- tetragonal CsSrLaF6 (space group I4mm): PBE0 net spin moment 0.00 μB/atom
- cubic Cs2SiH6 (space group Fm-3m): hybrid DFT (HSE06) net spin moment 0.00 μB/atom
- hexagonal La5Pb3P (space group P6_3/mcm): DFT (r2SCAN) net spin moment 0.00 μB/atom
- orthorhombic Fe6AlB2 (space group Immm): DFT (r2SCAN) net spin moment 1.57 μB/atom
- Sr4Zn3Ge (space group Pmm2): DFT (r2SCAN) net spin moment 0.00 μB/atom
- tetragonal Zr2Ag (space group I4/mmm): DFT (r2SCAN) net spin moment 0.00 μB/atom
- monoclinic Sr7Bi23O40 (space group C2/m): r2SCAN+rVV10 net spin moment 0.00 μB/atom
- VO(AsO4) (space group Cc): DFT (r2SCAN) net spin moment 0.00 μB/atom